Task: estimate the r2SCAN meta-GGA result for a neutral Tl vacancy in Pt5TlAs in P4/mmm (28-atom cell, from the pure elements).
Answer: formation energy 1.52 eV

Task: estimate the DFT (PBEsol) result for a neutral missing carbon atom (next to 2 Hf and 4 Ti) in Hf3Ti2C2N3 in Imm2 (50-atom cell, chemical potentials of the pure elements).
Answer: formation energy 0.92 eV

Q: What does TM give for a neutral missing titanium atom (site 3 of 3) in Ti3Ta2Nb2Ru7 in Pm (28-atom cell, chemical potentials of the pure elements) (remark: doubtful: it includes the strain energy of another functional's geometry)?
A: The formation energy is 3.43 eV.

Task: estimate the r2SCAN meta-GGA result for a neutral Sr interstitial in Ba5Sr4 in I4/mmm (27-atom cell, Ba-rich).
Answer: formation energy 1.82 eV

Task: estimate the DFT (PBEsol) result for a neutral missing ruthenium atom in RuIrO4 in I4_1md (24-atom cell, chemical potentials of the pure elements).
Answer: formation energy 3.73 eV

Task: estimate the r2SCAN+rVV10 result for a neutral missing molybdenum atom (site 2 of 2) in Mo2Rh3Co3 in P-6m2 (24-atom cell, chemical potentials of the pure elements).
Answer: formation energy 2.29 eV

Q: What does MACE-MPA-0 (machine-learned potential) give for a neutral Pt vacancy in Co2PtNi in I4/mmm (36-atom cell, from the pure elements)?
A: The formation energy is 2.39 eV.

Q: What does HSE06 hybrid DFT give for neutral helium at an interstitial site in PdNiGe in P4/nmm (24-atom cell, chemical potentials of the pure elements) (remark: doubtful: it includes the strain energy of another functional's geometry)?
A: The formation energy is 3.44 eV.

Q: What does GAM give for neutral antisite copper on the iron sublattice in Fe4Cu3CdO12 in Im-3 (40-atom cell, chemical potentials of the pure elements) (remark: doubtful: it includes the strain energy of another functional's geometry)?
A: The formation energy is 2.63 eV.

Q: What does r2SCAN meta-GGA give for a neutral native potassium interstitial in KAgRuF6 in P312 (27-atom cell, chemical potentials of the pure elements)?
A: The formation energy is -3.08 eV.

Task: estimate the rMS-RPBEl result for a neutral missing iridium atom (site 1 of 4) in ScHf2Ir9 in P4/mmm (24-atom cell, chemical potentials of the pure elements) (remark: doubtful: it includes the strain energy of another functional's geometry).
Answer: formation energy 2.82 eV

Task: estimate the OFR2 result for a neutral missing nickel atom (12-fold site) in Ni5InP in P4/mmm (28-atom cell, chemical potentials of the pure elements) (remark: doubtful: it includes the strain energy of another functional's geometry).
Answer: formation energy 0.57 eV

Q: What does DFT (PBEsol) give for a neutral missing molybdenum atom in HfTiMoNi in F-43m (32-atom cell, chemical potentials of the pure elements)?
A: The formation energy is 0.77 eV.

Q: What does DFT-LDA give for a neutral native arsenic interstitial in InGa5As5Sb in Pm (24-atom cell, chemical potentials of the pure elements) (remark: doubtful: it includes the strain energy of another functional's geometry)?
A: The formation energy is 2.46 eV.

Task: estimate the PET-OMAD-S+D3(BJ) (machine-learned potential) result for neutral antisite zinc on the tellurium sublattice (next to 3 Cd and 1 Zn) in ordered Cd0.5Zn0.5S0.625Te0.375 in P3m1 (48-atom cell, chemical potentials of the pure elements).
Answer: formation energy 1.56 eV

Q: What does r2SCAN meta-GGA give for a neutral Co-on-Ir antisite in Ti4Ir2Co in R-3m (28-atom cell, from the pure elements)?
A: The formation energy is 1.72 eV.

Q: What does MACE-MPA-0+D3(BJ) (machine-learned potential) give for a neutral missing sulfur atom (next to 2 Cd, 1 Hg and 1 Mg) in Mg2Cd3HgS6 in Cm (36-atom cell, chemical potentials of the pure elements)?
A: The formation energy is 2.36 eV.

Q: What does DFT (PBEsol) give for a neutral Ti vacancy (next to 4 Mo, 4 Ni and 6 Ti) in Ti3MoNi2 in P4/mmm (24-atom cell, from the pure elements)?
A: The formation energy is 3.07 eV.

Task: estimate the r2SCAN+SOC result for a neutral missing zirconium atom in ordered Zr0.5Ti0.5Ge0.5Si1.5 in C222_1 (36-atom cell, chemical potentials of the pure elements) (remark: doubtful: it includes the strain energy of another functional's geometry).
Answer: formation energy 3.97 eV

Q: What does DFT-LDA give for a neutral P vacancy in YCo2P2 in P-3m1 (30-atom cell, from the pure elements) (remark: doubtful: it includes the strain energy of another functional's geometry)?
A: The formation energy is 4.81 eV.

Q: What does HSE06 hybrid DFT give for a neutral S interstitial in Sc2ZrS3 in P63/mmc (36-atom cell, from the pure elements) (remark: doubtful: it includes the strain energy of another functional's geometry)?
A: The formation energy is 1.52 eV.

Q: What does HSE06 hybrid DFT give for a neutral F interstitial in GdSF in P4/nmm (24-atom cell, from the pure elements) (remark: doubtful: it includes the strain energy of another functional's geometry)?
A: The formation energy is 1.07 eV.

Q: What does HSE06 hybrid DFT give for a neutral missing copper atom in TiIrCuAl in F-43m (32-atom cell, chemical potentials of the pure elements) (remark: doubtful: it includes the strain energy of another functional's geometry)?
A: The formation energy is 0.48 eV.

Task: estimate the r2SCAN+SOC result for a neutral missing nitrogen atom (site 4 of 5) in Hf2Nb4CN5 in P3m1 (48-atom cell, chemical potentials of the pure elements) (remark: doubtful: it includes the strain energy of another functional's geometry).
Answer: formation energy 3.16 eV

Q: What does r2SCAN+D3(BJ) give for a neutral missing aluminum atom (site 3 of 3) in ordered Mg0.5Zn1.5LaAl2 in P-4m2 (30-atom cell, chemical potentials of the pure elements) (remark: doubtful: it includes the strain energy of another functional's geometry)?
A: The formation energy is 1.14 eV.

Q: What does SG4 give for a neutral K vacancy in K2Y4Cu4Se9 in C2/m (38-atom cell, from the pure elements) (remark: doubtful: it includes the strain energy of another functional's geometry)?
A: The formation energy is 2.66 eV.

Task: estimate the AM05 result for a neutral missing selenium atom in Y2CuSe in P2_1/m (32-atom cell, chemical potentials of the pure elements) (remark: doubtful: it includes the strain energy of another functional's geometry).
Answer: formation energy 4.46 eV

Q: What does r2SCAN meta-GGA give for a neutral Ti vacancy in TiW2 in I4/mmm (27-atom cell, W-rich)?
A: The formation energy is 4.42 eV.

Q: What does r2SCAN meta-GGA give for neutral antisite zinc on the bismuth sublattice (4-fold site) in ordered CaMg0.5Zn0.5Bi2 in I-4m2 (32-atom cell, chemical potentials of the pure elements)?
A: The formation energy is 1.88 eV.

Q: What does HSE06 hybrid DFT give for a neutral missing tin atom (5-fold site) in Sr2Pd4Sn3As in P-4m2 (30-atom cell, chemical potentials of the pure elements) (remark: doubtful: it includes the strain energy of another functional's geometry)?
A: The formation energy is 1.77 eV.

Task: estimate the r2SCAN meta-GGA result for neutral antisite tin on the copper sublattice in AuCuIn2Sn4 in P3m1 (32-atom cell, chemical potentials of the pure elements).
Answer: formation energy 0.67 eV

Q: What does mBEEF give for a neutral missing zirconium atom (site 2 of 2) in ordered Zr3Ga0.5Al0.5 in P-6m2 (24-atom cell, chemical potentials of the pure elements) (remark: doubtful: it includes the strain energy of another functional's geometry)?
A: The formation energy is 1.87 eV.